DFT results

With optB88-vdW, we obtain for orthorhombic ordered TaAl1.5In0.5 (space group Fmmm, no. 69) a lowest optical phonon at the zone centre (negative if imaginary) of 31.81 cm⁻¹.
Calculations on orthorhombic Ir3Zn (space group Pmmm, no. 47) with DFT-HSE06 yield a lowest optical phonon at the zone centre (negative if imaginary) of 128.0 cm⁻¹.
With optB88-vdW, we obtain for 3R-NbSe2 (space group R3m) (-1.5% uniaxial strain along [11-20]) a lowest optical phonon at the zone centre (negative if imaginary) of 126.2 cm⁻¹.
With DFT-HSE06, we obtain for tetragonal SrLi2SiTe4 (space group I-42m, no. 121) (+2.4% biaxial strain in the (001) plane, other dimensions held) a lowest optical phonon at the zone centre (negative if imaginary) of 51.42 cm⁻¹.
With DFT-r2SCAN, we obtain for orthorhombic B4PAsSb2 (space group Amm2, no. 38) (+0.75% biaxial strain in the (010) plane) a lowest optical phonon at the zone centre (negative if imaginary) of 100.3 cm⁻¹, a mean lattice thermal conductivity at 300 K of 146.5 W/(m K) and a mean lattice thermal conductivity at 300 K with a single isotope of each element of 173.2 W/(m K).
Calculations on triclinic NO2 (space group P-1, no. 2) with SevenNet-l3i5+D3(BJ) (machine-learned potential) yield a lowest optical phonon at the zone centre (negative if imaginary) of 84.42 cm⁻¹.
Calculations on Mg3ZrTi2Pd6 (space group Immm) with DFT-PBEsol yield a lowest optical phonon at the zone centre (negative if imaginary) of 54.62 cm⁻¹.
With DFT-HSE06, we obtain for cubic LiYAuGa (space group F-43m, no. 216) a lowest optical phonon at the zone centre (negative if imaginary) of 78.24 cm⁻¹.